Within AM05, orthorhombic Ca3BeF8 (space group Cmmm) (remark: doubtful; without LO-TO splitting) is found to have a highest phonon wavenumber at q = 0 (without LO–TO splitting) of 472 1/cm.
rhombohedral HgZnSe2 (space group R-3m) (using the PbZnSe2 cell parameters) was studied in PET-MAD-S 1.6 (machine-learned potential) (remark: without LO-TO splitting), where its highest phonon wavenumber at q = 0 (without LO–TO splitting) equals 129 1/cm.